Q: What does rev-vdW-DF2 give for TiCpCl adsorbed on N/Ti-terminated TiN(100)?
A: The shortest bond from adsorbate Ti to surface N is 1.95 Å, the shortest bond from adsorbate Ti to surface Ti is 2.96 Å, the shortest bond from adsorbate C to surface Ti is 2.66 Å, the shortest bond from adsorbate Cl to surface Ti is 2.56 Å, the longest Ti-C bond length within the adsorbate is 2.41 Å and the longest C-C bond length within the adsorbate is 1.44 Å.